DFT results

[BEEF-vdW] monoclinic PtMoHfS6 in Cm, No. 8 (remark: doubtful: it includes the strain energy of another functional's geometry): ΔEf = -0.77 eV per atom
[HSE06] orthorhombic Mg2BeSSe2 in Imm2, No. 44: ΔEf = -1.23 eV per atom
[PET-MAD-S 1.6 (machine-learned potential)] Na2SnF6 in P-31m: ΔEf = -2.95 eV per atom
[PBEsol] HfPt2 in I4/mmm: ΔEf = -1.01 eV per atom
[HSE06+D3(BJ)] trigonal SbSe2 in P-3m1, No. 164 (remark: doubtful: it includes the strain energy of another functional's geometry): ΔEf = -0.14 eV per atom
[PBEsol] monoclinic Cd2SrH6 in C2/m, No. 12: ΔEf = -0.01 eV per atom
[PBEsol] monoclinic NbTaAs2 in Pc, No. 7: ΔEf = -0.68 eV per atom
[PBEsol] hexagonal CuPt3CaB in P6/mmm, No. 191: ΔEf = -0.65 eV per atom